Simulation summary

HSE06 hybrid DFT predicts that MnFe4PtNi2 [Cm] has a DOS near E<sub>F</sub> (about ±0.2 eV) of 0.314 states/eV per atom, a spin polarization near E<sub>F</sub> of -37.19 % and a max. atomic spin moment m<sub>s</sub> of 3.986 μB. r²SCAN+SOC gives the (010) facet of triclinic LaPd<sub>8</sub>In<sub>2</sub> intermetallic [P-1] (18.5 Å film) a DOS near E<sub>F</sub> (about ±0.2 eV) of 0.390 states/eV per atom.